Computed values

PbBrI (010) surface (Pnma), 11.2 Å thick; r2SCAN meta-GGA; surface energy σ 0.21 J/m²
Ca2CdO3 (P-3m1), (10-10) surface, 11.7 Å film; DFT (PBEsol); surface energy σ 1.81 J/m²
ZnIr₂Sn₂ (101̄0) surface (P3̄m1), 11.3 Å thick; HSE06 hybrid DFT (remark: doubtful: it includes the strain energy of another functional's geometry); surface energy σ 1.65 J/m²
Mn₂Pt₅Zn (100) surface (Pbam), 10.9 Å thick; HSE06 hybrid DFT (remark: doubtful: it includes the strain energy of another functional's geometry); surface energy σ 2.02 J/m²
NiAgCu₂Al₆ (010) surface (Cm), 4.1 Å thick; HSE06 hybrid DFT (remark: doubtful: it includes the strain energy of another functional's geometry); surface energy σ 1.16 J/m²
Cu₂SiS₃ (100) surface (Cmc2₁), 5.4 Å thick; DFT (PBEsol); surface energy σ 0.32 J/m²
CrRh₃ (112̄0) surface (P6̄m2), 5.3 Å thick; MACE-MPA-0 (machine-learned potential); surface energy σ 2.43 J/m²
RuFeIrSi (110) surface (F4̄3m), 8.3 Å thick; DFT (PBEsol); surface energy σ 2.19 J/m²